First-principles data

| crystal | space group | theory | result |
|---|---|---|---|
| BaSiSe3 | C2/m | PET-MAD-S 1.6 (machine-learned potential) | Voigt–Reuss–Hill shear modulus 12.74 GPa; VRH-averaged elastic modulus E 33.08 GPa; Poisson's ratio from the Hill-averaged bulk and shear moduli 0.298; speed of sound (longitudinal, polycrystalline) 3.111 km/s; polycrystalline shear wave velocity 1.668 km/s; Debye temperature derived from elastic moduli 180.1 K |
| CdGa3 | P4/mmm | PET-OMAD-S (machine-learned potential) | Voigt–Reuss–Hill shear modulus 4.36 GPa; VRH-averaged elastic modulus E 12.72 GPa; Poisson's ratio from the Hill-averaged bulk and shear moduli 0.458; speed of sound (longitudinal, polycrystalline) 2.829 km/s; polycrystalline shear wave velocity 0.788 km/s; Debye temperature derived from elastic moduli 100.3 K |
| Hf3P4 | I-43d | PET-OMat-S (machine-learned potential) | Voigt–Reuss–Hill shear modulus 61.18 GPa; VRH-averaged elastic modulus E 158.9 GPa; second-order elastic constant C11 219.1 GPa; second-order elastic constant C12 87.78 GPa; second-order elastic constant C44 58.37 GPa; Poisson's ratio from the Hill-averaged bulk and shear moduli 0.299 |
| RbVOBr4 | C2 | SOGGA | Voigt–Reuss–Hill shear modulus 4.11 GPa; VRH-averaged elastic modulus E 10.46 GPa; Poisson's ratio from the Hill-averaged bulk and shear moduli 0.272; speed of sound (longitudinal, polycrystalline) 1.805 km/s; polycrystalline shear wave velocity 1.010 km/s; Debye temperature derived from elastic moduli 110.5 K |
| W8Al3B | P422 | PET-OMat-S (machine-learned potential) | Voigt–Reuss–Hill shear modulus 106.9 GPa; VRH-averaged elastic modulus E 278.6 GPa; frequency of the highest optical mode at Γ in the computed cell 554.5 cm^-1; W2B–W2Al mixing energy (I4/mcm endmembers as reference) 33.29 meV per atom; Poisson's ratio from the Hill-averaged bulk and shear moduli 0.303; speed of sound (longitudinal, polycrystalline) 5.079 km/s |
| Zn2PbSeS3 | Cm | PET-MAD-S 1.6+D3(BJ) (machine-learned potential) | Voigt–Reuss–Hill shear modulus 21.87 GPa; VRH-averaged elastic modulus E 55.21 GPa; Poisson's ratio from the Hill-averaged bulk and shear moduli 0.262; speed of sound (longitudinal, polycrystalline) 3.627 km/s; polycrystalline shear wave velocity 2.059 km/s; Debye temperature derived from elastic moduli 237.6 K |
| RbCd4P2As | P4/mmm | PET-OMat-S (machine-learned potential) | Voigt–Reuss–Hill shear modulus 8.71 GPa; VRH-averaged elastic modulus E 23.43 GPa; second-order elastic constant C11 64.49 GPa; second-order elastic constant C12 15.51 GPa; second-order elastic constant C13 11.84 GPa; second-order elastic constant C33 32.24 GPa |
| L12 AuNi3 | - | MACE-MPA-0 (machine-learned potential) | Voigt–Reuss–Hill shear modulus 75.77 GPa; VRH-averaged elastic modulus E 198.4 GPa; second-order elastic constant C11 234.2 GPa; second-order elastic constant C12 142.8 GPa; second-order elastic constant C44 106.3 GPa; Poisson's ratio from the Hill-averaged bulk and shear moduli 0.309 |